With PBEsol, we obtain for Pd6NiPtGe4Si4 (space group Cm, #8) an average distance between Ni and its 6 nearest neighbours of 2.438 Å and an average distance between Pt and its 6 nearest neighbours of 2.515 Å. With PBE, we obtain for Ni6GeSi5 (space group Pm) an average distance between Ni and its 6 nearest neighbours of 2.399 Å. Calculations on NiAsSe3 (space group C2/m) with rev-vdW-DF2 yield an average distance between Ni and its 6 nearest neighbours of 2.412 Å. With r²SCAN, we obtain for Pt3NiSi4 (space group Cm, #8) an average distance between Ni and its 6 nearest neighbours of 2.404 Å.